DFT results

BH2 on the (0001) surface of ruthenium precovered with 5.9 chlorine atoms per nm², periodic surface cell of 1.02 square nanometres; rev-vdW-DF2; shortest bond from adsorbate B to surface Ru 2.12 Å; shortest bond from adsorbate H to surface Ru 1.72 Å; longest B-H bond length within the adsorbate 1.40 Å